* SrBiO<sub>2</sub>I (#12): r2SCAN+rVV10 net spin moment 0.00 μB per atom
* BaB<sub>2</sub>C<sub>2</sub> (#140): r²SCAN net spin moment 0.00 μB per atom
* PbHgF4 (P4/mmm): r²SCAN net spin moment 0.00 μB per atom
* Y<sub>2</sub>Mg<sub>6</sub>S<sub>9</sub> (#162): HSE06 net spin moment 0.00 μB per atom
* A-site-ordered perovskite NdCu3Fe4O12: r2SCAN+U (remark: 4f moments left out) net spin moment 0.00 μB per atom
* Mn2IrIn (P4/mmm): r²SCAN net spin moment 0.00 μB per atom
* Na4Cu4Se3S (P-6m2): r²SCAN net spin moment 0.00 μB per atom
* K<sub>2</sub>PbBe<sub>2</sub>F<sub>8</sub> (#166): GGA-PBE net spin moment 0.00 μB per atom
* Na<sub>7</sub>Sb<sub>6</sub>S<sub>13</sub> (#148): r2SCAN+rVV10 net spin moment 0.00 μB per atom
* ErRh2Ge2 (I4/mmm): GGA-PBE (remark: 4f moments left out) net spin moment 0.00 μB per atom
* T2-MgAl2C2 (P-3m1): r2SCANh net spin moment 0.00 μB per atom
* Bi<sub>2</sub>Se<sub>2</sub>S (#62): r2SCAN+rVV10 net spin moment 0.00 μB per atom
* K<sub>3</sub>I<sub>2</sub>BrF<sub>10</sub> (#65): GGA-PBE net spin moment 0.00 μB per atom
* ArCr2CBr2 (P-3m1): r2SCAN+rVV10 net spin moment 0.00 μB per atom
* MnClF<sub>2</sub> (#123): r2SCAN+rVV10 net spin moment 1.00 μB per atom
* RbCd(NO2)3 (R3): r²SCAN net spin moment 0.00 μB per atom